We ran DFT-r2SCAN on substitutional Rh on the Zr site (RhZr) in ordered Hf₀.₅Zr₀.₅O₂ (P2₁) (ordered phase of the alloy) and found that its rhodium Bader net charge at a total defect charge of -3 is 0.61 e and its rhodium Bader net charge at a total defect charge of -5 is -0.17 e.

When H_i defect in amorphous In-W-Zn oxide, cation ratio In:W:Zn = 3:1:2 (N = 155 atoms, sample 4, EF − E_CBM = 0, with respect to ½H₂) is calculated with HISS (remark: a learned potential made the glass; not checked against measurements), the formation energy of the energetically most favourable site, charge +1 is -0.68 eV and the formation energy at the most stable site in charge state -1 (hydride only at charge -1) is -0.23 eV.

We ran LAK on r²SCAN geometries on an O atom (bonded to 2 Ga and 1 Zn; 3.05 Å from the defect) at an O vacancy (charge 0; the missing O was bonded to 1 Ga and 3 Zn; nearest metals Zn at 1.6 Å, Zn at 1.6 Å, Zn at 1.9 Å, Ga at 2.2 Å and Ga at 3.2 Å) in amorphous Ga-Zn-O with Ga:Zn = 1:1 (remark: such values missed their lab check; a learned potential made the glass) and found that its ¹⁷O quadrupolar coupling constant C_Q is 4.69 MHz.

When the protonolysis reaction In(CH₃)I₂(g) + HI(g) → InI₃(g) + CH₄(g) is calculated with ωB97X-D3(BJ), the entropy of activation at 298 K with respect to the free reactants (singlet channel, 1 bar standard state) is -151.4 J/(mol K) and the zero-point energy of the singlet transition state relative to the separated reactants is -1.3 kJ/mol.

When an O atom (bonded to 2 In and 1 Ga; 3.12 Å from the defect) at an O vacancy (charge 0; the missing O was bonded to 1 In and 2 Ga; nearest metals Ga at 1.5 Å, In at 1.6 Å, Ga at 2.6 Å, Ga at 3.3 Å and In at 3.4 Å) in amorphous In-Ga oxide (In:Ga = 1:1) is calculated with DFT-r2SCAN (remark: not checked against measurements; a learned potential made the glass; with the core hole its sign may differ), the initial-state ΔBE(O 1s) vs. the O mean in the defect-free film is -0.37 eV and the initial-state contribution to the O 1s binding energy shift, referenced to the same atom with no defect present is -0.05 eV.

When a Ga atom (neighbours O at 1.90, 1.91 and 1.97 Å; nearest metal Zn at 2.87 Å; 4.04 Å from the defect) with the most spin in its sphere at an O vacancy holding one H (charge 0; as H on metal; the missing O was bonded to 2 Ga and 1 Zn; nearest metals Ga at 1.8 Å, Ga at 1.8 Å, Zn at 2.2 Å, Ga at 3.0 Å and Zn at 3.1 Å) in amorphous Ga-Zn-O with Ga:Zn = 2:1 is calculated with LAK on r²SCAN geometries (remark: not checked against measurements; a learned potential made the glass; the isotropic part lacks core polarization; this form is never the stable one in HSE06), the ⁶⁹Ga Fermi-contact hyperfine constant is 4285 MHz, the ⁶⁹Ga principal hyperfine coupling (smallest in magnitude) is 4204 MHz, the ⁶⁹Ga hyperfine tensor eigenvalue of second-largest magnitude is 4206 MHz and the largest-magnitude principal component of the gallium-69 hyperfine interaction is 4446 MHz.

We ran transition-state theory on RPBE//r²SCAN+rVV10 on the etch step *W + *NH2 + HF(g) → *W-F + NH3(g) (HF turning NH2 into NH3; once the site has reacted with 2 HF) on bare tetragonal W2N(001), of the β-Mo2N type (surface unit cell of 1.46 nm²) (remark: not checked against measurements; its electronic state is in doubt; the surface is metastable, as it has a lower form) and found that its log10 r (r in s⁻¹ per free site) from the gas phase at 1 Torr, 250 °C is -0.3, its log10 r (r in s⁻¹ per free site) from the gas phase at 1 Torr, 600 °C is 1.0, its log10 of the rate constant (s⁻¹) from the adsorbed state at 25 °C is 4.1 and its log10 of the rate constant (s⁻¹) from the adsorbed state at 250 °C is 8.1.

We ran LAK on r²SCAN geometries on an In atom (bonded to 6 O; 3.22 Å from the defect) at an O vacancy holding two H (charge +2; as one H on metal and a hydroxyl; the missing O was bonded to 3 In and 1 Zn; nearest metals In at 2.1 Å, In at 2.3 Å, Zn at 2.3 Å, In at 2.6 Å and Ga at 3.3 Å) in amorphous mixed oxide of indium, gallium and zinc in the atomic proportions 4:1:1 (remark: such values missed their lab check, which had only other elements; a learned potential made the glass; the sign means little, as η is near 1) and found that its nuclear quadrupole interaction constant C_Q(¹¹⁵In) is -239 MHz.

We ran DFT-r2SCAN on an In atom (bonded to 5 O; to 6 O without the defect; 2.52 Å from the defect) at an O vacancy (charge +2; the missing O was bonded to 2 In and 2 Zn; nearest metals In at 2.1 Å, Zn at 2.4 Å, In at 2.5 Å, Zn at 2.7 Å and Zn at 2.9 Å) in amorphous In-Ga-Zn oxide (In:Ga:Zn = 5:1:3) (remark: such values missed their lab check, which had only other elements; a learned potential made the glass; includes a lasting rearrangement of the glass) and found that its nuclear quadrupole interaction constant C_Q(¹¹⁵In) is 206 MHz and its asymmetry parameter of the nuclear quadrupole interaction is 0.54.

We ran r²SCAN+rVV10 on a single W adatom on Cu(100) with Cr in a quarter of its top layer (remark: not checked against measurements; the adatom is metastable, as it's lower once it enters or rearranges the surface; functionals disagree on its spin; the added element's arrangement is assumed) and found that its surface exchange barrier is 0.561 eV.

When the CH₃CH₂I* → CH₃CHI* + H* step on the (111) facet of Ir precovered with 1.9 hfac per nm² (1.61 nm² cell, hfac: hexafluoroacetylacetonate) is calculated with harmonic transition-state theory on RPBE//rev-vdW-DF2, the 300 °C reverse rate constant per site at unit coverages, log10(k/s⁻¹) is 9.0.

We ran r²SCAN+rVV10 on As on the Si site at the Pnma NiSi(010)/bilayer graphene coincidence interface (substitutional solute, most open Si site, 1.13 nm² of interface per solute atom, 4:21 commensurate surface cells, in-plane rotation 12.6°, graphene strained 2.4% and 1%) (remark: not checked against measurements; an idealized interface, with no sites tried inside the graphene) and found that its segregation energy E_seg (zero: solute substituting in bulk NiSi, negative: bound) is -1.29 eV.

We ran r²SCAN+rVV10 on the reaction Ga(C2H5)3(g) → Ga(C2H5)2* + C2H5* (dissociative adsorption; Ga(C2H5)2 goes to the Sb atom and C2H5 to the Ga atom) at two bonded surface atoms (bare Ga and bare Sb) on unpassivated clean GaSb(110) surface (surface cell area 1.58 nm²) (remark: this method missed its lab check on barriers) and found that its forward reaction barrier from the adsorbed state is 0.31 eV, its TS energy vs. separated reactants is -0.87 eV, its activation energy of the reverse reaction is 0.57 eV and its overall barrier height, largest energy difference between any state and a later, higher one is 0.31 eV.

When the etch step *Ta + *OH + HI(g) → *Ta-I + H2O(g) (HI turning OH into H2O) on amorphous Ta2O5 with 4.7 OH per nm² (at a site with one Ta that starts bonded to O at 1.86, O at 1.90, O at 1.93, O at 1.97, O at 2.16 and O at 2.17 Å, 1.27 nm² cell) is calculated with r²SCAN+rVV10 (remark: one patch of a glass that a learned potential made; the saddle covers only a later part of the step; the surface is metastable, as it has a lower form), the zero-point correction to the activation barrier (from the start of the path) is 0.01 eV and the zero-point vibrational energy (ZPVE) contribution to the transition state energy relative to isolated reactants is 0.17 eV.

When an O atom (bonded to 3 In and 1 Ga; 3.24 Å from the defect) at an O vacancy holding two H (charge +2; as one H on metal and a hydroxyl; the missing O was bonded to 3 In and 1 Zn; nearest metals Zn at 1.9 Å, In at 2.1 Å, In at 2.2 Å, Ga at 3.7 Å and In at 3.8 Å) in amorphous In-Ga-Zn oxide (In:Ga:Zn = 2:1:2) is calculated with HSE06 on r²SCAN geometries (remark: such values missed their lab check; a learned potential made the glass), the ¹⁷O quadrupolar coupling constant C_Q is -4.52 MHz.

We ran ωB97M-V//PBE0-D3(BJ) on the gas-phase reaction Ba(Me-amd)2 + H2O → Ba(OH)(Me-amd) + HMe-amd (Me-amd: N,N'-dimethylacetamidinato) (remark: not checked against measurements) and found that its reaction Gibbs free energy at 298 K and 1 bar is -1 kJ/mol, its reaction Gibbs free energy at 500 K and 1 bar is -11 kJ/mol and its reaction Gibbs free energy at 700 K and 1 bar is -22 kJ/mol.

When Hg on Si's site in beta-Si3N4 (P63/m) (charge +1, spin 3/2, about C1 symmetry, nucleus: Si with 4 N at 1.71 to 1.75 Å, 4.2 Å from the atom with the most spin, mean of 2 alike) is calculated with r²SCAN on HSE06 geometries (remark: the ground state is unsure; the isotropic part lacks core polarization), the A_iso(²⁹Si) is 7.84 MHz and the anisotropic ²⁹Si hyperfine constant b (A∥ = a + 2b) is 0.13 MHz.

When C on Ga's site at the coherent twin boundary on (111) in GaP (F-43m) (a rotation twin, charge +1) is calculated with r²SCAN (VASP), the net atomic charge of C from Bader analysis, site nearest the fault plane is -1.0 e, the closest carbon–phosphorus contact at the position nearest the plane of the fault is 1.988 Å, the C off-site displacement (site nearest the fault plane) is 0.02 Å, the net atomic charge of C from Bader analysis, far from the fault is -1.0 e, the shortest nearest-neighbour distance d(C–P) at a site remote from the fault is 1.985 Å and the C off-site displacement (far from the fault plane) is 0.01 Å.

When dissolved Ge in TaN (P-62m) (rich limits set by the pure elements or spontaneous vacancies, ignoring other compounds) is calculated with optB86b-vdW on r²SCAN geometries (remark: not checked against measurements; may not be converged with the cell's size; this route is in doubt), the equilibrium interstitial diffusion activation energy Q in the Ta-rich limit, measured from its lowest-energy site is 7.77 eV and the equilibrium interstitial diffusion activation energy Q in the N-rich limit, measured from its lowest-energy site is 10.45 eV.

We ran DFT-r2SCAN on interstitial Nb diffusion in tantalum diboride (TaB₂) (P6/mmm) and found that its net Bader charge of the Nb atom in the transition state is 0.43 e, its Nb magnetic moment at the saddle point is 0 μ_B, its saddle-point relaxation volume is 30.1 Å³, its minimum Nb-B distance at the transition state is 2.03 Å and its minimum Nb-Ta distance at the transition state is 2.64 Å.

When P on Si's site next to P on Si's site in alpha-quartz SiO2 (P3221) (net spin 1 μB at charge +1 and 0 μB at charge 0) is calculated with HISS + one-dimensional multiphonon theory with HSE06 coupling (remark: one charge is never the lowest (negative U); one vibration describes it poorly; such values missed their lab check badly, and real capture can be far faster), the hole-capture cross section of the 0 charge state at room temperature, direct multiphonon process is 3.4e-23 cm².

We ran r²SCAN + defect scattering theory on Sb on Si's site near Si on Co's site in cobalt disilicide (CoSi₂) (Fm3̄m) (remark: not checked against measurements; probably only metastable against splitting into two defects) and found that its dρ_0/dc (c → 0) is 8.80 μΩ cm per at.%.

We ran DFT-HSE06 on a substitutional S atom adjacent to a F interstitial defect (S_Si–Fᵢ) in diamond cubic silicon (Fd3̄m) (charge 0, spin 1/2, about Cs symmetry, nucleus: S with 3 Si at 2.31 Å and 1 F at 2.47 Å, part of the defect, 2.31 Å from the atom with the most spin) (remark: probably depends on the cell's size; sensitive to the k-mesh; the isotropic part lacks core polarization) and found that its ³³S principal hyperfine coupling constant of smallest magnitude is 100 MHz, its principal component of A(³³S) with the second-largest magnitude is 101 MHz and its sulfur-33 hyperfine interaction principal value of greatest magnitude is 111 MHz.

We ran DFT-r2SCAN on substitutional Sr on the Hf site adjacent to substitutional Ta on the Hf site (SrHf–TaHf) in polar orthorhombic hafnia (Pca2₁) (lowest-energy structure taken separately for each charge) (remark: not checked against measurements) and found that its defect relaxation volume in charge state -1 at EF = E_VBM is 11.2 Å³, its relaxation volume ΔV_rel of the -1 charge state, Fermi energy at the conduction band edge is 9.4 Å³, its strain derivative of the defect formation energy, dE_f/dε, for biaxial tension in the (001) plane, q = -1, EF at the VBM is -201 meV/% and its strain coefficient of the formation energy for uniaxial stress along [100], tension positive, charge state q = -1, EF = VBM is -44 meV/%.